Simulation summary

Fr2LiNaS2 in P-4m2 was studied in GGA-PBEsol, where its ρ equals 5.256 g/cm^3, its average nearest-neighbor distance ⟨dNN⟩ equals 2.985 Å, its unit-cell parameter a equals 4.638 Å, its cell parameter along the c axis equals 7.933 Å and its mean bond length between the S site and its 4 nearest neighbours equals 2.707 Å.
Within HSE, Ag2BaCu2EuGe4 in C222 (-1% [001] uniaxial strain) is found to have a calculated band gap Eg of 0.00 eV.
Within r²SCAN, Lu2CN2O2 in P-3m1 is found to have a lowest optical phonon frequency at Γ (imaginary shown as negative) of 93.89 1/cm.
Within r²SCAN, Ba2MnN3 in P-1 (remark: doubtful: it includes the strain energy of another functional's geometry) is found to have a heat of formation of -0.90 eV per atom.
Within GGA-PBEsol, Zn4SSe2Te in P-4m2 (remark: doubtful) is found to have a static εr of 10.6.
Ti3Se4Te2 in C2/m (on the lattice of Hf3Se4Te2) was studied in r2SCAN+D3(BJ), where its average DOS within approximately ±0.2 eV of the Fermi level equals 0.335 states/eV per atom.
C4MnNS5 in C2/c was studied in HSE, where its calculated smallest direct gap equals 2.021 eV and its directionally averaged hole effective mass (harmonic mean) equals 2.651 m₀.
Within PET-OMat-S (machine-learned potential), Ba2O3V in C2/m is found to have a compression modulus of 85 GPa.
CrMoSb4 in Cm ((001) in-plane biaxial strain of -1.2%) was studied in r²SCAN, where its unit-cell parameter a equals 10.00 Å, its b equals 3.667 Å, its cell parameter along the c axis equals 8.177 Å, its ρ equals 8.171 g/cm^3, its average nearest-neighbor distance ⟨dNN⟩ equals 2.783 Å and its d_min(Cr–first shell) equals 2.721 Å.
Within r²SCAN, Au5Ti3 in P4/mmm (+0.75% shear deformation between [001] and [100]) is found to have an average DOS within approximately ±0.2 eV of the Fermi level of 0.595 states/eV per atom, a near-EF spin polarization of 24.31 %, a highest spin moment of any atom of 0.728 μB, an E_strain of 0.206 meV atom⁻¹ and a shear component of the stress tensor of 0.523 GPa.
Within GGA-PBEsol, Co2FePd3 in Pmm2 (-1% [001] uniaxial strain) is found to have an average DOS within approximately ±0.2 eV of the Fermi level of 0.998 states/eV per atom, a near-EF spin polarization of -73.05 % and a highest spin moment of any atom of 3.024 μB.
Within r²SCAN, GaSbSc2 in Cmcm is found to have a unit-cell parameter a of 4.155 Å, a b of 21.86 Å, a cell parameter along the c axis of 4.024 Å, a ρ of 5.115 g/cm^3, an average nearest-neighbor distance ⟨dNN⟩ of 2.797 Å and a longest center-to-vertex distance in the Sc coordination polyhedron of 3.247 Å.
BiI6InNa2 in R3 was studied in HSE (remark: doubtful), where its electron effective mass equals 0.60 m₀.
Ba3B2Cr3O12 in P-62m was studied in r²SCAN, where its highest spin moment of any atom equals 2.240 μB.
MgZnIn2 in R-3m (on the lattice of AgZnIn2) was studied in r²SCAN (remark: doubtful: the k-mesh, or the interpolation on it, may be too coarse), where its average DOS within approximately ±0.2 eV of the Fermi level equals 0.286 states/eV per atom.
Within HSE, Ba2HfSe4 in P21/m (+1.12% shear strain between [100] and [010]) is found to have an average nearest-neighbor distance ⟨dNN⟩ of 2.712 Å, a d_min(Ba–first shell) of 3.282 Å and a longest center-to-vertex distance in the Ba coordination polyhedron of 3.866 Å.
Al5NiTiW in P2 (+3% [010] uniaxial strain) was studied in PET-OMat-S (machine-learned potential), where its volume per atom equals 15.0 Å³/atom.
C4H4O2 in P2_1 ((001) in-plane biaxial strain of +1%) was studied in HSE06+D3, where its calculated band gap Eg equals 5.03 eV.
Cs3MoO8 in I-42m was studied in HSE, where its calculated band gap Eg equals 3.40 eV.
AsHfSc in P4/nmm (at the lattice parameters of ScHfSb) was studied in r²SCAN, where its average nearest-neighbor distance ⟨dNN⟩ equals 2.963 Å and its mean bond length between the As site and its 9 nearest neighbours equals 2.997 Å.
CrRuIrGa in R3m (+2% uniaxial strain along [1-100], other dimensions held) was studied in r²SCAN, where its highest spin moment of any atom equals 2.453 μB, its E_strain equals 7.265 meV atom⁻¹ and its longitudinal stress in uniaxial tension (+) or compression (−) equals 8.364 GPa.
Mn2CdGa in P4/mmm was studied in GGA-PBEsol, where its heat of formation equals 0.16 eV per atom.
Al3Lu9O2S in P-3m1 was studied in SevenNet-l3i5 (machine-learned potential), where its volume per atom equals 20.6 Å³/atom.
Au2Co7 in P-31m was studied in r²SCAN, where its magnetic moment equals 1.51 μB per atom.